First-principles data

When ordered Ag$_{2}$In$_{0.5}$Ga$_{0.5}$ [#38] (superlattice with a 1 + 1 repeat) is calculated with HSEsol, the mean density of states in a window of roughly ±0.4 eV centred on E$_{F}$ is 0.237 states/eV per atom.
We ran DFT-PBEsol on FeCo$_{2}$Ni$_{2}$Pt [#8] (superlattice with a 2 + 2 repeat) (remark: doubtful) and found that its mean density of states in a window of roughly ±0.4 eV centred on E$_{F}$ is 1.053 states/eV per atom and its spin polarisation of the electronic states near the Fermi level is -45.39 %.